{"compound": "tetragonal AgBaTeF", "space_group": "P4/nmm", "method": "r2SCAN+rVV10", "mean Bader basin volume (Ag) [Å³]": 21.5, "mean Bader basin volume (Ba) [Å³]": 25.1, "mean Bader basin volume (Te) [Å³]": 36.5, "mean Bader basin volume (F) [Å³]": 14.8}